* tetragonal TaWN in No. 129, (100) surface, t_film = 6.1 Å: HSE12s density of states within about 0.2 eV of the Fermi level 0.558 states/eV per atom
* orthorhombic Au₃Al₂ in No. 62, (100) surface, t_film = 17.9 Å: BLYP work function 3.86 eV
* orthorhombic V₂RhPt₃ in No. 25: PET-OMat-S (machine-learned potential) energy of formation -0.50 eV per atom
* cubic U₃ReO₁₂ in No. 229: DFT (PBEsol) volume 16.6 Å³ per atom
* orthorhombic CaTiO3 in Pnma, Sc substituting for Ti, 1 in 8: r2SCAN meta-GGA net spin moment of the cell 0.918 μB, largest spin moment on one atom 0.063 μB
* orthorhombic ScMnRh₆ in No. 47, neutral Sc-site vacancy, 32-atom host supercell: r2SCAN meta-GGA density of states within about 0.4 eV of the Fermi level 1.053 states/eV per atom, net spin moment of the cell 0.001 μB, largest spin moment on one atom 3.881 μB
* Hf3TaN4 in Pmm2, neutral C interstitial, 32-atom cell, from the pure elements: r2SCAN meta-GGA defect formation energy 4.00 eV
* Nb7Au in P4/mmm, Ta substituting for Nb (site 3 of 3), 1 in 28: rev-vdW-DF2 (remark: doubtful: it includes the strain energy of another functional's geometry) substitution energy 0.01 eV
* hexagonal Nb₂GaN in No. 194, neutral Nb on the Ga site, 32-atom host supercell: DFT (PBEsol) density of states within about 0.4 eV of the Fermi level 0.514 states/eV per atom
* Mo5Cr3N8 in P3m1: DFT-LDA (remark: doubtful: it includes the strain energy of another functional's geometry) energy of formation -1.06 eV per atom
* Ag5Cu3 in Pmm2, Mn substituting for Cu (site 2 of 2), 1 in 12: r2SCAN meta-GGA substitution energy -0.04 eV
* orthorhombic Fe₇Co₂Al₃ in No. 71: PBEsol+DMFT largest lasting moment of a d shell in the paramagnet 2.142 μB, largest instantaneous moment of a d shell 2.499 μB
* orthorhombic Y₂Rh₂In in No. 71, (010) surface, t_film = 11.6 Å: vdW-DF3-opt1 density of states within about 0.2 eV of the Fermi level 0.716 states/eV per atom
* Sc8C5 in C2/m, neutral C vacancy (site 2 of 3), 26-atom cell, Sc-rich: PET-OMat-S (machine-learned potential) defect formation energy 0.07 eV
* Co5CuGa4 in P4/mmm, (110) surface, 8.0 Å film: HSE12s net moment 0.90 μB per atom
* HfZrCoNi in Amm2, (110) surface, 5.0 Å film: HSE06 hybrid DFT calculated band gap 0.00 eV